First-principles data

Formula & Symmetry & Functional & Remark & ΔHf [eV atom⁻¹] \\
\hline
Mg3Y2Lu2Co2 & P2/m & OFR2 & doubtful: it includes the strain energy of another functional's geometry & -0.13 \\
SrCo2N2 & I4/mcm & r2SCAN & - & -0.36 \\
Nb2Rh5Pt5 & C2/m & HSE06 & doubtful: it includes the strain energy of another functional's geometry & -0.56 \\
ZrRuGe & Pnma & MS-PBEl & doubtful: it includes the strain energy of another functional's geometry & -0.83 \\
Pt6Ni2Al & C2/m & r2SCAN+rVV10 & doubtful: it includes the strain energy of another functional's geometry & -0.36 \\
YSc2WHf3N8 & C2/m & MACE-MPA-0 (machine-learned potential) & - & -1.59 \\
Ca4AuZn & P4/mmm & optB88-vdW & doubtful: it includes the strain energy of another functional's geometry & -0.43 \\
Hf2Ag7Au & Amm2 & LDA & - & -0.03 \\